Computed values

At the r2SCAN level, MgZn7O8 (space group P3m1) (at 300 K) shows a lattice thermal conductivity (a) of 27 W/(m K), a lattice thermal conductivity (b) of 27 W/(m K) and a lattice thermal conductivity (c) of 32 W/(m K). According to r²SCAN and r²SCAN+rVV10, monoclinic Ag2SiTe3 (space group Cc, #9) has a refractive indices for light polarised (at θ = 75° from z and φ = 0° from x) of 3.149, a refractive indices for light polarised (along b) of 3.290 and a refractive indices for light polarised (along c) of 3.408.